First-principles data

- InAuNiRh in F-43m, point defect V(Ni) (q = 0), 32-atom cell: MGGAC density of states within about 0.4 eV of the Fermi level 0.550 states/eV per atom
- Cr3C2 in Cmcm: DFT (r2SCAN) density of states within about 0.4 eV of the Fermi level 0.738 states/eV per atom
- Al6Pt4Ba in P-6m2, point defect V(Pt) (q = 0) (8-fold site), 33-atom cell: DFT-PBEsol density of states within about 0.4 eV of the Fermi level 0.378 states/eV per atom
- CrB-type MnB, point defect C(B), 25% C: hybrid DFT (HSE06) (remark: doubtful: it relaxed to a cell whose proportions differ from the given one's by over 8%) density of states within about 0.4 eV of the Fermi level 0.284 states/eV per atom, spin polarisation near the Fermi level -18.23 %, net spin moment of the cell 13.55 μB, largest spin moment on one atom 3.635 μB